1. ZrW$_2$S$_6$ (C2/m, #12): r2SCAN+D3(BJ) average of the 6 shortest interatomic distances from the W site 2.453 angstrom
2. ZrWSe$_2$Te$_2$ (P2/m, #10): r2SCAN+rVV10 average of the 6 shortest interatomic distances from the W site 2.705 angstrom